Simulation summary

Formula  Case  Theory  Remark  Centre energy of the second-lowest majority-spin Ta d band in the conduction band relative to Ev [eV]  Lower edge of the second-lowest majority-spin Ta d resonance in the conduction band relative to the valence band maximum [eV]  top of the second-lowest majority-spin Ta d level in the conduction band above the valence band edge [eV]  Occupation of the second-lowest Ta-d state within the conduction band (majority-spin channel) [%]  on-site Ta contribution to the second-lowest majority-channel Ta d state in the conduction band [%]
Zn2SnO4 (P4122) with 12.5% Ta substitution for Zn (3.1×10²¹ cm⁻³)  r2SCAN cell dimensions of the dopant-free crystal, periodic neutral dopants on 6-coordinate sites with O ligands, local point group 1, spin-orbit effects excluded  LAK on r2SCAN geometries  not checked against measurements; its carriers are neither clearly free nor bound  5.30  4.70  5.86  0.0  52